Calculated properties

We ran HSE06 on an As dopant on an Al site in alpha-aluminum(III) oxide (charge +1, spin 1/2, about C3 symmetry, nucleus: Al with 6 O at 1.82 to 1.99 Å, 2.86 Å from the atom with the most spin, mean of 3 alike) (remark: this charge is never the stable one; the isotropic part lacks core polarization) and found that its smallest-magnitude principal value of the ²⁷Al hyperfine tensor is -4.09 MHz, its intermediate-magnitude principal value of the ²⁷Al hyperfine tensor is -5.19 MHz and its ²⁷Al principal hyperfine constant A_ii (largest in magnitude) is -5.47 MHz.